First-principles data

PBEsol gives triclinic La$_{3}$NbO$_{14}$TaY$_{3}$ (P1) (remark: doubtful) a conduction-band effective mass of 1.61 m0.
GLLB-SC gives rhombohedral S$_{2}$TlY (R-3m) a conduction-band effective mass of 0.94 m0.
GLLB-SC gives orthorhombic HfN$_{2}$Sn (Ima2) a conduction-band effective mass of 0.53 m0.
PBE predicts that BaCaO₆Ti₂ (P4/mmm, tetragonal) ((001)-plane biaxial strain: -0.75%) has a conduction-band effective mass of 0.55 m0.
r²SCAN gives orthorhombic HfLaNO$_{2}$ (Pmma) (at 3 GPa) a conduction-band effective mass of 0.55 m0.
r²SCAN predicts that orthorhombic HfO$_{5}$W (Pmn2$_{1}$) (at 4 GPa) has a conduction-band effective mass of 0.73 m0.
PBE predicts that beta-O$_{7}$P$_{2}$Zn$_{2}$ (C2/m) has a conduction-band effective mass of 0.41 m0.
LDA predicts that Cd2SnGeO6 (R3) has a conduction-band effective mass of 0.19 m0.
PW91 predicts that monoclinic Al$_{3}$Ga$_{2}$N$_{7}$Sc$_{2}$ (Cm) (remark: doubtful) has a conduction-band effective mass of 0.56 m0.
PBE predicts that tetragonal O$_{2}$Zr has a conduction-band effective mass of 0.79 m0.
PBE gives tetragonal AlBa$_{2}$O$_{6}$Ta (P4/mmm) (on the lattice of Sr2AlTaO6) (remark: doubtful) a conduction-band effective mass of 0.41 m0.
PBEsol predicts that monoclinic O$_{3}$Pb$_{2}$ (P2$_{1}$/c) (remark: doubtful) has a conduction-band effective mass of 1.74 m0.
PBE+rVV10L predicts that Pb3SnTi2O9 (Cm) has a conduction-band effective mass of 1.24 m0.
PBEsol predicts that monoclinic ordered In$_{0.75}$Ga$_{0.25}$N (C2/m) (-1.6% biaxial strain in the (001) plane) (remark: doubtful) has a conduction-band effective mass of 0.10 m0.
r²SCAN gives monoclinic Mo$_{2}$STe$_{7}$W$_{2}$ (Pm) a conduction-band effective mass of 0.59 m0.
PBE+D3(BJ) predicts that trigonal ordered In$_{0.75}$Ga$_{0.25}$Se (P3m1) (+2% uniaxial strain along [11-20], other dimensions held) (remark: doubtful: the gap is so narrow that the bands may be inverted) has a conduction-band effective mass of 0.06 m0.